Simulation summary

compound; space group; system; theory; result
Ge2N2O; Cmc21, orthorhombic; -; PBE0@PBE; calculated VBM–CBM gap 5.01 eV
Sn3Si5; R3m, rhombohedral; under biaxial strain of +2.4% in the (0001) plane; LDA; "D(E) averaged from about 0.2 eV below to about 0.2 eV above EF 0.037 states/eV per atom; average of the two in-plane principal stresses (tension taken as positive) 3.442 GPa"